DFT (LDA) predicts that the (100) face of Au6Cu3Ga2 [P-1] (13.7 Å thick) (remark: doubtful: it includes the strain energy of another functional's geometry) has a surface energy of 1.51 J/m2.

DFT (LDA) gives the (010) surface of Bi4SeTe5 [C2/m] (4.3 Å film) (remark: doubtful: it includes the strain energy of another functional's geometry) a surface energy of 0.39 J/m2.

DFT-PBEsol predicts that the (100) surface of FrAuI2Cl [I4/mmm] (4.1 Å film) has a surface energy of 0.15 J/m2.

DFT-PBEsol predicts that the (001) surface of Ca4IrCu [C2/c] (5.3 Å film) has a surface energy of 0.48 J/m2.

DFT-PBEsol gives the (100) face of La4SnSe3 [I4/mmm] (9.2 Å thick) a surface energy of 0.58 J/m2.

HSE12s predicts that the (001) face of NbRh8 [I4/mmm] (5.7 Å thick) (remark: doubtful: it includes the strain energy of another functional's geometry) has a surface energy of 2.87 J/m2.

hybrid DFT (HSE06) gives the (11-20) surface of BaRhZn2 [R3m] (8.7 Å film) (remark: doubtful: it includes the strain energy of another functional's geometry) a surface energy of 0.71 J/m2.

DFT (LDA) predicts that the (101) face of WGe2 (tungsten digermanide) [I4/mmm] (9.2 Å thick) (remark: doubtful: it includes the strain energy of another functional's geometry) has a surface energy of 1.84 J/m2.